Computed values

We ran PET-OMat-S (machine-learned potential) on CoAg4Cu3 in Pm and found that its bulk modulus B is 109 GPa.